{"compound": "amorphous In-Ga-O with In:Ga = 1:5", "system": "Ga atom (bonded to 4 O; 2.74 Å from the defect) at interstitial H (charge -1; as a hydroxyl; nearest metals Ga at 2.4 Å, In at 2.6 Å, Ga at 2.7 Å, Ga at 2.9 Å and Ga at 2.9 Å)", "method": "HSE06 on r2SCAN geometries", "remark": "such values missed their lab check; a learned potential made the glass; metals trap two of the electrons, and in HSE06 such forms are almost never as stable as charge +1", "quadrupole coupling C_Q of ⁷¹Ga [MHz]": -14.4}